Simulation summary

Q: What does PBEsol give for trigonal BaMgZn2Ga2 (space group #164) (remark: without LO-TO splitting)?
A: The top zone-centre optical mode is 212 1/cm.